DFT results

## Au adatom on Au(111), ε_biax = −3%
r2SCAN+rVV10 results
distance to the nearest Au atom (at the easiest hop's saddle): 2.65 Å
height above the clean surface's outermost atom (at the easiest hop's saddle): 2.02 Å
Bader charge (at the easiest hop's saddle): -0.05 e
magnitude of its Hirshfeld spin moment (at the easiest hop's saddle): 0.00 μB